First-principles data

At the DFT-PBEsol level, orthorhombic ordered Rh3As0.5P1.5 [Fmm2, orthorhombic] (remark: doubtful: the cell and its end members may not have kept one structure) shows a mixing energy relative to Rh3P2 and Rh3As2 in the P-4m2 structure of -0.372 meV per atom.